Calculations on Au₄Cu₃Hg (I4/mmm, tetragonal) with DFT-PBEsol (remark: doubtful) yield an a-axis length of 3.985 angstrom.